Relaxed structures from a DFT study of the aqueous equilibrium [Hg(HSO4)(H2O)5]⁺ ⇌ [Hg(SO4)(H2O)5] + H⁺; ligand, in any protonation state: sulfate

They can include metastable forms and fragments. Learned potentials proposed many of the starting structures.

A dissolved species (11 H, 1 Hg, 9 O and 1 S atoms, charge +1, singlet), relaxed in B3LYP-D4 in a continuum of water:
22
pbc="F F F"
Hg 0.577 -0.354 -0.404
O -0.013 0.208 1.905
S -0.902 1.342 2.238
O -2.355 0.92 1.737
O -0.532 2.543 1.487
O -1.062 1.543 3.659
O -1.87 0.205 -0.797
O -0.111 -2.555 0.108
O 0.833 1.947 -0.786
O 2.863 -0.664 0.284
O 1.025 -1.101 -2.626
H 1.773 2.185 -0.724
H 3.123 -1.593 0.166
H 0.97 -0.35 -3.242
H -1.974 0.894 -1.475
H -0.82 -2.833 -0.497
H 2.93 -0.504 1.241
H 0.4 2.341 0.013
H -0.518 -2.559 0.992
H 0.328 -1.714 -2.916
H -2.352 -0.57 -1.133
H -2.315 0.668 0.77

A dissolved species (11 H, 1 Hg, 9 O and 1 S atoms, charge +1, singlet), relaxed in B3LYP-D4 in a continuum of water:
22
pbc="F F F"
Hg 0.572 -0.419 -0.339
O -0.049 0.216 1.952
S -0.923 1.37 2.249
O -2.378 0.956 1.747
O -0.53 2.547 1.47
O -1.092 1.613 3.662
O -1.881 0.123 -0.747
O -0.211 -2.56 0.264
O 0.841 1.872 -0.773
O 2.767 -0.901 0.495
O 1.017 -1.071 -2.593
H 0.403 2.288 0.011
H 2.919 -0.371 1.296
H 0.745 -0.358 -3.196
H -1.992 0.769 -1.465
H -0.018 -3.206 -0.436
H 3.44 -0.598 -0.138
H 1.782 2.108 -0.708
H -1.182 -2.54 0.33
H 0.458 -1.829 -2.836
H -2.357 -0.675 -1.034
H -2.332 0.666 0.79

A dissolved species with 12 outer waters (35 H, 1 Hg, 21 O and 1 S atoms, charge +1, singlet), relaxed in B3LYP-D4 in a continuum of water:
58
pbc="F F F"
Hg 0.302 0.14 0.026
O -0.137 1.777 1.988
S -0.839 3.067 1.826
O -2.289 2.706 1.292
O -0.194 3.885 0.793
O -1.072 3.758 3.073
O -1.793 0.981 -0.606
O -0.793 -2.072 0.097
O 1.156 2.196 -0.985
O 1.859 -0.895 1.271
O 1.114 -0.66 -2.166
H 1.082 2.93 -0.345
H 1.903 -0.62 2.232
H 0.399 -0.47 -2.829
H -1.636 1.487 -1.454
H -0.174 -2.637 -0.426
H 2.767 -0.776 0.884
H 2.096 2.038 -1.222
H -1.617 -1.958 -0.431
H 1.137 -1.641 -2.046
H -2.397 0.208 -0.796
H -2.216 2.039 0.534
O -3.213 -1.24 -0.882
H -3.802 -1.461 -1.619
H -3.734 -1.361 -0.043
O -4.28 -1.474 1.58
H -4.949 -2.16 1.725
H -3.467 -1.802 2.036
O 1.916 -0.279 3.861
H 0.939 -0.266 4.04
H 2.265 -1.022 4.376
O -0.999 2.47 -2.668
H -0.112 2.433 -2.242
H -1.353 3.348 -2.386
O -1.829 -2.228 2.607
H -1.357 -2.298 1.741
H -1.745 -3.098 3.027
O 1.136 -3.284 -1.415
H 2.059 -3.392 -1.058
H 0.993 -4.019 -2.029
O 4.229 -0.738 0.024
H 5.024 -0.424 0.481
H 4.06 -0.104 -0.72
O -0.855 -0.01 -3.927
H -1.658 -0.521 -3.742
H -1.059 0.899 -3.619
O -0.782 -0.058 3.987
H -0.697 0.622 3.286
H -1.157 -0.845 3.528
O -1.659 4.846 -1.438
H -1.195 4.582 -0.615
H -2.587 4.95 -1.176
O 3.681 -3.404 -0.511
H 3.946 -2.476 -0.313
H 3.776 -3.877 0.33
O 3.349 0.873 -1.955
H 2.606 0.274 -2.217
H 3.849 1.058 -2.764
